| Compound | Space group | Case | Theory | Remark | Defect formation energy [eV] |
|---|---|---|---|---|---|
| SnSTe | Imma, orthorhombic | neutral tin-site vacancy (6-fold site), supercell size: 36 atoms, reference: pure elements | WC | doubtful: it includes the strain energy of another functional's geometry | 2.45 |
| Ti3Pt2NiSi3 | Imm2, orthorhombic | neutral platinum-site vacancy, supercell size: 36 atoms, reference: pure elements | HSE | doubtful: it includes the strain energy of another functional's geometry | 3.87 |
| Ca5Bi3O12 | P-62m, hexagonal | neutral bismuth self-interstitial, supercell size: 40 atoms, reference: pure elements | PET-MAD-S 1.6 (machine-learned potential) | - | 0.78 |
| Ga3AlN4 | R3m | neutral Al-on-Ga antisite (site 2 of 3), 32-atom cell, from the pure elements | revTPSS | doubtful: it includes the strain energy of another functional's geometry | -1.93 |
| SrPd2SnAs | P4/nmm, tetragonal | neutral arsenic-site vacancy, supercell size: 30 atoms, reference: pure elements | HSE | doubtful: it includes the strain energy of another functional's geometry | 0.96 |
| SrMg2PtIn | I4mm | neutral Mg-on-Pt antisite, 25-atom cell, from the pure elements | HSE | doubtful: it includes the strain energy of another functional's geometry | 2.49 |
| In4GaAs5 | I-4m2 | neutral As vacancy (site 1 of 3), 30-atom cell, from the pure elements | BEEF-vdW | doubtful: it includes the strain energy of another functional's geometry | 1.86 |
| LaMn2Al2C | P4/mmm, tetragonal | neutral aluminum-site vacancy, supercell size: 24 atoms, reference: pure elements | r²SCAN | doubtful: the cell may not be fully relaxed | 1.12 |